DFT results

a shorted capacitor of polar (Pca21) Hf0.5Zr0.5O2 (111) between Ru(0001) electrodes (10 cation planes thick, ordered alloy, hcp Ru strained to fit the film, abrupt single-domain model, polarization counted from cubic fluorite, at the interface that the polarization points away from) was studied in r2SCAN+rVV10 (remark: not checked against measurements), where its density of atomic contacts across the interface between film-side O and electrode-side Ru equals 11.0 per nm², its shortest contact distance between film O and electrode Ru atoms equals 1.98 Å, its average O(film)–Ru(electrode) bond length equals 2.19 Å, its density of atomic contacts across the interface between film-side Zr and electrode-side Ru equals 17.7 per nm², its shortest contact distance between film Zr and electrode Ru atoms equals 2.96 Å and its average Zr(film)–Ru(electrode) bond length equals 3.44 Å.